With harmonic transition-state theory on r2SCAN+rVV10//rev-vdW-DF2, we obtain for the reaction Pt(CH3)3(Cp)* → Pt(CH2)(CH3)2(Cp)* + H* on Si-terminated PtSi(011) (axes b < a < c) precovered with 17.7 Pt per nm² (surface cell area 1.58 nm²) (remark: the same calculation in rev-vdW-DF2 missed its lab check on clean surfaces' barriers; an adsorbed state may be short-lived; the barrier may be far too high, as the path may not begin at the reactant's lowest pose; may be too fast, as any rise to the separated fragments isn't counted) a log10 of the forward rate coefficient in s⁻¹ at 200 °C of 8.0, a log10 of the forward rate coefficient in s⁻¹ at 300 °C of 8.9 and a log10 of the forward rate coefficient in s⁻¹ at 400 °C of 9.6.
Calculations on transfer of the acac ligand from Ir(acac)* to O*, forming Ir* and CH3C(O)2CHC(CH3)O* on iridium (100) (acac: acetylacetonate) with harmonic transition-state theory on rev-vdW-DF2 (remark: this method missed its lab check on barriers) yield a log10(k_f/s⁻¹) at 200 °C, per site at unit coverages of -4.5, a log10(k_f/s⁻¹) at 300 °C, per site at unit coverages of -1.3, a log10(k_f/s⁻¹) at 400 °C, per site at unit coverages of 0.9 and a log10 of the backward rate constant in site⁻¹ s⁻¹ at 300 °C and unit coverages of 3.9.
Calculations on acac* + H2O* → Hacac* + OH* on Cu(111) (Hacac: acetylacetone (enol), acac: acetylacetonate) with harmonic transition-state theory on RPBE//rev-vdW-DF2 (remark: a lower minimum lies just before the saddle) yield a log10(k_f/s⁻¹) at 200 °C, per site at unit coverages of 9.9, a log10(k_f/s⁻¹) at 300 °C, per site at unit coverages of 10.1 and a log10(k_f/s⁻¹) at 400 °C, per site at unit coverages of 10.2.
Calculations on the reaction Ni(Me-amd)2* → Ni(Me-amd)* + Me-amd* on Al/Ni-terminated NiAl(110) precovered with 12.2 Al per nm² (1.64 nm² cell, Me-amd: N,N'-dimethylacetamidinate) with harmonic transition-state theory on RPBE//rev-vdW-DF2 (remark: the surface itself rearranges; an adsorbed state may be short-lived; the barrier may be far too high, as the top wasn't joined to the reactant; no saddle, as the path falls straight to the products; may be too fast, as any rise to the separated fragments isn't counted; further bonds break past the saddle) yield a log10 of the forward rate coefficient in s⁻¹ at 200 °C of -2.0, a log10 of the forward rate coefficient in s⁻¹ at 300 °C of 0.2 and a log10 of the forward rate coefficient in s⁻¹ at 400 °C of 1.7.
Calculations on the reaction SiH2Cl2* → SiHCl2* + H* on Si-terminated CoSi2(111) precovered with 9.0 Cl per nm² (1.12 nm² cell) with harmonic transition-state theory on optB88-vdW//rev-vdW-DF2 (remark: the same calculation in rev-vdW-DF2 missed its lab check on clean surfaces' barriers; the surface itself rearranges; the layer rearranges into a higher form than its reference, and a lower one may exist; may include a further rebuilding of the surface; a lower path may have been missed) yield a log10 of the forward rate coefficient in s⁻¹ at 200 °C of -8.8, a log10 of the forward rate coefficient in s⁻¹ at 300 °C of -5.3, a log10 of the forward rate coefficient in s⁻¹ at 400 °C of -2.7, a log10 of the backward rate constant in site⁻¹ s⁻¹ at 300 °C and unit coverages of 6.5 and a base-10 logarithm of the reaction probability per incident gas molecule at 300 °C, if not blocked by the layer of -18.0.
Calculations on CH3OH* → CH2OH* + H* on D0₂₃-ZrAl3(110), Al-terminated with harmonic transition-state theory on rev-vdW-DF2 (remark: this method missed its lab check on barriers) yield a log10 of the forward rate coefficient in s⁻¹ at 200 °C of -3.1, a log10 of the forward rate coefficient in s⁻¹ at 300 °C of -0.4, a log10 of the forward rate coefficient in s⁻¹ at 400 °C of 1.5, a log10 of the backward rate constant in site⁻¹ s⁻¹ at 300 °C and unit coverages of -1.7 and a log10 of the fraction of gas-phase collisions with the surface that lead to reaction at 300 °C of -10.0.
With harmonic transition-state theory on optB88-vdW//rev-vdW-DF2, we obtain for the decomposition of adsorbed N(CH3)2 to adsorbed CH3NCH2 and adsorbed H on aluminum-terminated θ-CuAl2(001) with 13.7 preadsorbed oxygen atoms per square nanometer (surface cell area 1.46 nm²) (remark: the same calculation in rev-vdW-DF2 missed its lab check on clean surfaces' barriers; the surface itself rearranges; the layer rearranges into a lower form than its reference; the layer has a lower arrangement that the search missed; the barrier may be too high, as the path starts above the reactants' lowest state; counts from the reactant's rearranged layer; the top may be too high, as its layer is in a higher form than the reactant's; may include a further rebuilding of the surface) a log10 of the forward rate coefficient in s⁻¹ at 200 °C of -10.4, a log10 of the forward rate coefficient in s⁻¹ at 300 °C of -6.2 and a log10 of the forward rate coefficient in s⁻¹ at 400 °C of -3.3.
With harmonic transition-state theory on rev-vdW-DF2, we obtain for hydrogen transfer to the surface (SiH2Cl2* → SiHCl2* + H*) on Si-terminated C54-TiSi2(111) with an initial F adatom density of 15.4 nm⁻² (surface cell area 1.36 nm²) (remark: this method missed its lab check on clean surfaces' barriers; the surface itself rearranges; the layer rearranges into a lower form than its reference; the layer has a lower arrangement that the search missed; counts from the reactant's rearranged layer; may include a further rebuilding of the surface; may be too fast, as any rise to the separated fragments isn't counted) a log10 of the forward rate coefficient in s⁻¹ at 200 °C of -3.1, a log10 of the forward rate coefficient in s⁻¹ at 300 °C of -0.5 and a log10 of the forward rate coefficient in s⁻¹ at 400 °C of 1.4.
With harmonic transition-state theory on RPBE//rev-vdW-DF2, we obtain for the reaction Al(CH3)2Cl* → Al(CH3)2* + Cl* on Al-terminated RuAl(100) precovered with 2.5 Me-amd per nm² (1.61 nm² cell, Me-amd: N,N'-dimethylacetamidinate) (remark: the saddle has no imaginary mode on a rigid slab; the layer rearranges into a higher form than its reference, and a lower one may exist; may be too fast, as any rise to the separated fragments isn't counted; the reactant is unbound in this method, so this means little) a log10 of the forward rate coefficient in s⁻¹ at 200 °C of 9.1, a log10 of the forward rate coefficient in s⁻¹ at 300 °C of 9.8 and a log10 of the forward rate coefficient in s⁻¹ at 400 °C of 10.2.
With harmonic transition-state theory on optB88-vdW//rev-vdW-DF2, we obtain for the reaction Ru(cod)(CO)3* → Ru(CO)3* + cod* on Ru(0001) precovered with 7.5 NH per nm² (1.59 nm² cell, cod: 1,5-cyclooctadiene) (remark: the same calculation in rev-vdW-DF2 missed its lab check on clean surfaces' barriers; it may split as it lands; the layer has a lower arrangement that the search missed; only an estimate, as no saddle converged; may be too fast, as any rise to the separated fragments isn't counted) a log10 of the forward rate coefficient in s⁻¹ at 200 °C of -6.5, a log10 of the forward rate coefficient in s⁻¹ at 300 °C of -2.6 and a log10 of the forward rate coefficient in s⁻¹ at 400 °C of 0.2.
Calculations on the reaction Si2H6* → SiH3SiH2* + H* on Ni/Si-terminated NiSi(111) precovered with 1.3 iPr-amd per nm² (1.54 nm² cell, iPr-amd: N,N'-diisopropylacetamidinate) with harmonic transition-state theory on optB88-vdW//rev-vdW-DF2 (remark: the same calculation in rev-vdW-DF2 missed its lab check on clean surfaces' barriers; an adsorbed state may be short-lived; the layer rearranges into a higher form than its reference, and a lower one may exist; the barrier may be far too high, as the top wasn't joined to the reactant; no saddle, as the path falls straight to the products) yield a log10 of the forward rate coefficient in s⁻¹ at 200 °C of 7.7, a log10 of the forward rate coefficient in s⁻¹ at 300 °C of 8.4 and a log10 of the forward rate coefficient in s⁻¹ at 400 °C of 8.9.
With harmonic transition-state theory on r2SCAN+rVV10//rev-vdW-DF2, we obtain for the surface reaction Al(N(CH3)2)(C5H5)(ad) → Al(C5H5)(ad) + N(CH3)2(ad) on Al-terminated Ni2Al3 (10-11) (remark: the same calculation in rev-vdW-DF2 missed its lab check on barriers) a log10 of the forward rate coefficient in s⁻¹ at 200 °C of 4.6, a log10 of the forward rate coefficient in s⁻¹ at 300 °C of 6.4, a log10 of the forward rate coefficient in s⁻¹ at 400 °C of 7.6 and a log10 of the backward rate constant in site⁻¹ s⁻¹ at 300 °C and unit coverages of 5.5.